Nb(CO)(ads) on NbSi2(10-12) with Si termination
functional: rev-vdW-DF2
remark: the surface itself rearranges
closest Nb(ads)–Si(surf) contact: 2.52 Å
shortest bond between an Nb atom of the adsorbate and an Nb atom of the surface: 2.76 Å
closest C(ads)–Si(surf) contact: 1.83 Å
closest C(ads)–Nb(surf) contact: 2.26 Å
d_Nb–C of the adsorbed species: 2.15 Å
d_Nb–O of the adsorbed species: 1.97 Å